First-principles data

* cubic SrSnO3, at 5 GPa: GGA-PBEsol calculated band gap 1.7 eV; vs experiment: SrSnO3 (orthorhombic, Pnma) at ambient pressure: optical gap 3.88 eV (powder, UV-Vis reflectance)
* ordered Ga0.5Al0.5Sb (R3m), -1% biaxial strain in the (0001) plane: GGA-PBE calculated band gap 0.6 eV
* Ga1 Pt7 (Fm-3m), on the lattice of LiPt7: AM05 calculated band gap 0.0 eV
* C1 Ge1 Si2 (Pmn21), +1.5% biaxial strain in the (001) plane, other dimensions held: GGA-PBE calculated band gap 0.0 eV
* ordered Mg0.5Cd0.5Se (P63mc), on the lattice of MgZnSe2: HSE06@PBE calculated band gap 2.4 eV
* ordered Hf0.5Zr0.5N (P3m1), at 3 GPa: GGA-PBEsol calculated band gap 0.0 eV
* Pd2TeSeS2 (Pc): HSE06 calculated band gap 1.1 eV
* Fe1 Se1 (P4/nmm), -1.5% biaxial strain in the (001) plane: GGA-PBE (remark: doubtful) calculated band gap 0.0 eV